r2SCAN run on Ca15Eu(O2)16 [I4/mmm] finished: density = 3.62 g cm⁻³, decomposition energy (negative if stable) = 118 meV/atom, E_coh = 4.66 eV/atom
r²SCAN+U+rVV10 run on MnSi2O6 [P-1] finished: modulus of rigidity = 40 GPa, Young's modulus = 94 GPa
r2SCAN run on TaZn2Ga [I4/mmm] finished: density = 10.22 g cm⁻³, decomposition energy (negative if stable) = 170 meV/atom, E_coh = 3.45 eV/atom, Fermi-level density of states = 0.39 per eV per atom
HSE06 run on rhombohedral MoS2 finished: calculated VBM–CBM gap = 1.42 eV